{"formula": "cubic molybdenum", "sg": "Im-3m, No. 229", "case": "complex of an interstitial H atom and a substitutional P_Mo defect, 108-site supercell, 3.63 Å apart, sharing 1 host neighbour, H beside 4 Mo", "xc": "PBEsol on rescaled r2SCAN geometries", "remark": "not checked against measurements", "binding energy (positive for attraction) [eV]": 0.026}